Simulation summary

r²SCAN gives hexagonal TaMo₂C in No. 194 an electronic density of states near the Fermi level (within about 0.2 eV) of 0.691 states/eV per atom.
LDA gives Si_Ge in stannite Cu₂CdGeS₄ (on 1 of 4 sublattice sites) (remark: doubtful: it includes the strain energy of another functional's geometry) a substitution energy E_sub of -0.96 eV.
HSE06 predicts that a (110) thin film of FrTlCl₃ (~8 Å thick, outermost Cl replaced by Br) has an electron affinity χ of 4.44 eV.
r²SCAN predicts that Va_Se× (next to 1 Hg and 3 Zn) in monoclinic HgZn₄Se₂Te₃ in No. 8 (30-atom simulation cell, with respect to the elemental phases) has an E_f of 1.82 eV.